{"compound": "Co2Cu", "space_group": "P-3m1", "system": "-1% biaxial strain in the (0001) plane", "method": "PBEsol", "ε⊥ (normal to the (0001) plane) [%]": 0.578}
{"compound": "HfSSe", "space_group": "No. 156", "system": "+1% biaxial strain in the (0001) plane", "method": "PBE+D3(BJ)", "ε⊥ (normal to the (0001) plane) [%]": -0.404}
{"compound": "Si-XII", "system": "-2% biaxial strain in the (0001) plane", "method": "PBE", "ε⊥ (normal to the (0001) plane) [%]": 1.249}
{"compound": "Zr2NbN3", "space_group": "No. 164", "system": "+1% biaxial strain in the (0001) plane", "method": "PBEsol", "ε⊥ (normal to the (0001) plane) [%]": -0.896}
{"compound": "Hf3MoC4", "space_group": "No. 166", "system": "+1.5% biaxial strain in the (0001) plane", "method": "PBEsol", "ε⊥ (normal to the (0001) plane) [%]": -0.956}
{"compound": "Chevrel-phase Mo6InSe8", "system": "-1% biaxial strain in the (0001) plane", "method": "PBEsol", "ε⊥ (normal to the (0001) plane) [%]": 0.640}
{"compound": "Mg3Al2O6", "space_group": "No. 160", "system": "-0.8% biaxial strain in the (0001) plane", "method": "PBEsol", "ε⊥ (normal to the (0001) plane) [%]": 0.522}
{"compound": "2H-BaCoO3", "system": "+2% biaxial strain in the (0001) plane", "method": "PBEsol", "ε⊥ (normal to the (0001) plane) [%]": -0.502}
{"compound": "In2PSb", "space_group": "R3m", "system": "-2% biaxial strain in the (0001) plane", "method": "PBE", "ε⊥ (normal to the (0001) plane) [%]": 1.147}
{"compound": "Ta3AlC2", "space_group": "No. 194", "system": "+1% biaxial strain in the (0001) plane", "method": "PBE", "ε⊥ (normal to the (0001) plane) [%]": -0.709}
{"compound": "Hf2Zr2WC5", "space_group": "R-3m", "system": "+0.5% biaxial strain in the (0001) plane", "method": "PBEsol", "ε⊥ (normal to the (0001) plane) [%]": -0.329}
{"compound": "VPtS2Se2", "space_group": "No. 164", "system": "+0.8% biaxial strain in the (0001) plane", "method": "PBE+D3(BJ)", "ε⊥ (normal to the (0001) plane) [%]": -1.127}
{"compound": "Ti6BSi2", "space_group": "No. 189", "system": "+1.6% biaxial strain in the (0001) plane", "method": "PBEsol", "ε⊥ (normal to the (0001) plane) [%]": -1.293}
{"compound": "LuGa2AlS6", "space_group": "R3", "system": "+1.5% biaxial strain in the (0001) plane", "method": "PBEsol", "ε⊥ (normal to the (0001) plane) [%]": -1.273}
{"compound": "HfReS2Se2", "space_group": "P-6m2", "system": "+1.2% biaxial strain in the (0001) plane", "method": "rev-vdW-DF2", "ε⊥ (normal to the (0001) plane) [%]": -0.332}
{"compound": "ordered GeTe0.5Se0.5", "space_group": "No. 160", "system": "-3% biaxial strain in the (0001) plane", "method": "PBEsol", "ε⊥ (normal to the (0001) plane) [%]": 3.222}
{"compound": "Au5Pd3Sn8", "space_group": "P-3m1", "system": "+0.75% biaxial strain in the (0001) plane", "method": "r²SCAN", "ε⊥ (normal to the (0001) plane) [%]": -0.723}
{"compound": "Pd3Ni3GeSi2", "space_group": "P-6", "system": "-3% biaxial strain in the (0001) plane", "method": "PBEsol", "ε⊥ (normal to the (0001) plane) [%]": 4.616}
{"compound": "ordered CoSi0.25Ge0.75", "space_group": "No. 146", "system": "+1% biaxial strain in the (0001) plane", "method": "PBE", "ε⊥ (normal to the (0001) plane) [%]": -0.629}
{"compound": "Zn3TeO6", "space_group": "No. 146", "system": "-1.2% biaxial strain in the (0001) plane", "method": "PBEsol", "ε⊥ (normal to the (0001) plane) [%]": 1.121}
{"compound": "NaSn2As2", "space_group": "No. 166", "system": "-1.5% biaxial strain in the (0001) plane", "method": "r²SCAN", "ε⊥ (normal to the (0001) plane) [%]": 0.818}
{"compound": "V2WNb2C5", "space_group": "R-3m", "system": "+2% biaxial strain in the (0001) plane", "method": "PBEsol", "ε⊥ (normal to the (0001) plane) [%]": -1.682}
{"compound": "Sc2RuBiO6", "space_group": "No. 146", "system": "+0.75% biaxial strain in the (0001) plane", "method": "PBE", "ε⊥ (normal to the (0001) plane) [%]": -0.983}
{"compound": "Au5Ag6In3", "space_group": "No. 156", "system": "-0.75% biaxial strain in the (0001) plane", "method": "PBEsol", "ε⊥ (normal to the (0001) plane) [%]": 0.863}
{"compound": "TaTi3Se8", "space_group": "No. 164", "system": "+2.4% biaxial strain in the (0001) plane", "method": "PBE+D3(BJ)", "ε⊥ (normal to the (0001) plane) [%]": -1.150}
{"compound": "TaNbCN", "space_group": "P63mc", "system": "+0.8% biaxial strain in the (0001) plane", "method": "PBEsol", "ε⊥ (normal to the (0001) plane) [%]": -0.530}
{"compound": "beta-quartz SiO2", "system": "+2.4% biaxial strain in the (0001) plane", "method": "PBEsol", "ε⊥ (normal to the (0001) plane) [%]": -2.943}
{"compound": "LaPt3B", "space_group": "No. 191", "system": "-0.8% biaxial strain in the (0001) plane", "method": "r²SCAN", "ε⊥ (normal to the (0001) plane) [%]": 1.209}
{"compound": "MnSe", "space_group": "No. 166", "system": "+1% biaxial strain in the (0001) plane", "method": "PBE", "ε⊥ (normal to the (0001) plane) [%]": -0.897}
{"compound": "14H-SiC", "system": "-1.6% biaxial strain in the (0001) plane", "method": "PBEsol", "ε⊥ (normal to the (0001) plane) [%]": 0.371}
{"compound": "Nb4C3Hf", "space_group": "No. 194", "system": "+1.5% biaxial strain in the (0001) plane", "method": "PBEsol", "ε⊥ (normal to the (0001) plane) [%]": -0.960}
{"compound": "4H-BaRuO3", "space_group": "P63/mmc", "system": "+2% biaxial strain in the (0001) plane", "method": "PBEsol", "ε⊥ (normal to the (0001) plane) [%]": -1.199}